DFT results

H-capped silicon (100)-(2×1) surface, one H on each atom of the dimers, reaction Ru(tmm)(CO)3 → Ru(tmm)(CO)2* + CO (Ru(tmm)(CO)3 = tricarbonyl(trimethylenemethane)ruthenium), 1.18 nm² surface unit cell, gas-phase pressure of 10 Pa; transition-state theory on ωB97M-V//r²SCAN+rVV10 (remark: r2SCAN+rVV10 missed its lab check on sticking probabilities; with estimated vibrations); log10 of the net rate per site in s⁻¹ at 150 °C, ignoring competing reactions -13.4; log10 of the net rate per site in s⁻¹ at 250 °C, ignoring competing reactions -10.7; log10 of the net rate per site in s⁻¹ at 350 °C, ignoring competing reactions -8.9; log10 of the net rate per site in s⁻¹ at 450 °C, ignoring competing reactions -7.5
gas-phase dissociation SiMe2(OSiMe3)⁺ → SiMe(OSiMe3) + CH3⁺; ωB97M-V//ωB97X-D3(BJ) (remark: not checked against measurements); energy of dissociation at 0 K 6.31 eV
single gas-phase pair of neutral Tc and Ir atoms, lowest-lying state found, measured from the free-atom dissociation limit; scalar-relativistic r²SCAN (remark: not checked against measurements; r2SCAN's free Tc atom has a configuration that isn't the lowest in CCSD(T); lacks spin-orbit coupling, which matters here); energy relative to the separated atoms at R = 1.8 Å -1.070 eV; energy relative to the separated atoms at R = 2 Å -3.428 eV
Cu(CH3NC(CH3)NCH2) adsorbed on Cu(111); optB88-vdW//rev-vdW-DF2 (remark: the same calculation in rev-vdW-DF2 missed its lab check); formation energy relative to Cu(s), CH4(g), NH3(g) and H2(g) 5.17 eV
gas-phase ion-pair formation e⁻ + Me2C=CH2 → CH3C(CH)CH3⁺ (rearranged) + H⁻ + e⁻, parent molecule: isobutene; r²SCAN-D4//ωB97X-D3(BJ) (remark: not checked against measurements); thermodynamic threshold energy at 0 K 10.97 eV
monoclinic IGZO (space group P2/m, monoclinic), interstitial N atom, Ga and Zn ordered in rows, charge +2, spin 1/2, about Cs symmetry, nucleus: In with 6 O at 2.09 to 2.43 Å and 1 N at 2.20 Å, 2.2 Å from the atom with the most spin; DD-PBE0 on HSE06 geometries (remark: the isotropic part lacks core polarization); ¹¹⁵In isotropic hyperfine constant -57.7 MHz; axial component of the ¹¹⁵In hyperfine tensor, (A∥ − a_iso)/2 -3.51 MHz
gas-phase dissociative ionization e⁻ + AlH2(hmds) → AlH(hmds) + H⁺ + 2 e⁻, hmds: bis(trimethylsilyl)amido; r²SCAN-D4//ωB97X-D3(BJ) (remark: not checked against measurements); thermodynamic threshold energy at 0 K 17.01 eV
third transition state in the aqueous cleavage of the Si-N bond of Si(NH2)2F-NH2 (a cluster model of silicon nitride) by HF with H3O⁺, 3 further explicit waters, etchant at 1 mol/L, its parts already together, associative path; at this point: 3 H transfers; B3LYP-D4/C-PCM; Si–N_LG distance (LG: leaving group) 1.827 Å; absolute value of the imaginary frequency 518 cm^-1
wurtzite GaN (space group P63mc), B on Ga's site next to interstitial N, charge +1, spin 1, about Cs symmetry, nucleus: Ga with 4 N at 1.89 to 2.12 Å, 2.12 Å from the atom with the most spin; HSE06 (remark: the isotropic part lacks core polarization); ⁶⁹Ga isotropic hyperfine coupling 2.30 MHz; dipolar hyperfine coupling T(⁶⁹Ga) (A∥ = A_iso + 2T) 3.40 MHz
an isolated pair of neutral Ba and Tl atoms, lowest electronic state found, relative to the separate atoms; scalar-relativistic Hartree-Fock (remark: not checked against measurements); energy relative to the separated atoms at R = 0.4 Å 9436.1 eV; energy relative to the separated atoms at R = 0.45 Å 6637.8 eV; energy relative to the separated atoms at R = 0.5 Å 4830.7 eV; energy relative to the separated atoms at R = 0.6 Å 2702.2 eV; energy relative to the separated atoms at R = 0.7 Å 1575.4 eV; energy relative to the separated atoms at R = 0.8 Å 969.9 eV
tetragonal copper dialuminide (space group I4/mcm, tetragonal), Pd-on-Cu substitution, chemical potentials bounded by the elemental phases or spontaneous vacancy formation, competing compounds not considered; PBEsol on r²SCAN geometries (remark: not checked against measurements); defect formation energy of dissolved Pd, Cu-rich chemical potentials, bulk Pd reference -1.15 eV; defect formation energy of dissolved Pd, Al-rich chemical potentials, bulk Pd reference -1.68 eV
gas-phase dissociative electron attachment e⁻ + SnMe(OMe)2 → SnMe(OMe) + OCH3⁻; r²SCAN-D4//ωB97X-D3(BJ) (remark: not checked against measurements); thermodynamic threshold energy at 0 K 0.43 eV